Q: What does r²SCAN give for MgGaScSe₂Te₂ (C2)?
A: The total (electronic + ionic) dielectric constant is 9.5.